Simulation summary

With r²SCAN, we obtain for Cr₂NiSn₃ (Cmmm) (remark: doubtful) a spin polarization ratio near the Fermi energy of 1.49 %.

Calculations on Sn2CSi5 (Cmm2) with SevenNet-0 (machine-learned potential) yield a θD from the mean sound velocity of 339.2 K.

With PBEsol, we obtain for Hg₂Mg₄SeTe₅ (P3m1) (remark: doubtful: the gap is so narrow that the bands may be inverted) a CBM effective mass of 0.04 m₀.

With GFN1-xTB (tight binding), we obtain for PbGeSi₄N₈ (I4̄) a calculated direct band gap of 2.443 eV.

With PBEsol, we obtain for VSn₄ (I4̄2m) (+2% uniaxial strain along [100], other dimensions held) a net spin moment of 0.00 μB/atom.

With optB88-vdW, we obtain for BaBiF₆ (R3̄m) a volume of 16.5 A^3/atom.

Calculations on Pb₅ZnSe₃Te₃ (P3m1) with MACE-MPA-0 (machine-learned potential) (remark: without LO-TO splitting) yield an ω_max(Γ) of 156 cm-1.

Calculations on LaZr₂Si (Cmcm) with MACE-MPA-0 (machine-learned potential) (remark: doubtful: the cell is unstable against strain in DFT) yield a Voigt–Reuss–Hill shear modulus of 24.66 GPa, an E_Hill of 66.27 GPa, a polycrystalline Poisson's ratio ν (Hill average) of 0.344, a longitudinal wave speed cL in a polycrystal of 4.146 km/s, a speed of sound (shear waves, polycrystal) of 2.023 km/s and a θD from the mean sound velocity of 234.3 K.

Calculations on YSc2Ga3N6 (Cm) with LDA yield a CBM effective mass of 0.43 m₀.

With PBEsol+DMFT, we obtain for CrTi₂HfN₄ (R3m) (at 6 GPa) a maximum dynamically screened moment of a d shell in the paramagnetic state of 1.787 μ_B and a highest instantaneous on-site magnetic moment of the d electrons of 2.357 μ_B.

With PBEsol, we obtain for RbCdBiBr₆ (P312) a Voigt–Reuss–Hill shear modulus of 4.32 GPa, an E_Hill of 11.50 GPa, an elastic modulus C11 of 25.11 GPa, an elastic modulus C12 of 14.24 GPa and an elastic modulus C13 of 8.90 GPa.

Calculations on Ru₂IrCo₃Ni₂ (Pmmm) with LDA (remark: doubtful: it includes the strain energy of another functional's geometry) yield an E_f of 0.12 eV per atom.

With MACE-MPA-0 (machine-learned potential), we obtain for Sn3Zn2CdS3Se3 (Cm) (remark: without LO-TO splitting) an ω_max(Γ) of 269 cm-1.

With PBEsol, we obtain for EuAu (Cmcm) (-0.8% biaxial strain in the (001) plane) a maximum first-shell Au–neighbour separation r_max of 3.141 Å and a relative change in the (001) interplanar spacing of 0.902 %.

With PBEsol, we obtain for CdZnGeSe₄ (I4̄) (-1.5% biaxial strain in the (001) plane) a CBM effective mass of 0.11 m₀.

With LDA, we obtain for TaTi₂Se₄Te₂ (P3m1) (+2% biaxial strain in the (0001) plane) a calculated E_gap of 0.00 eV.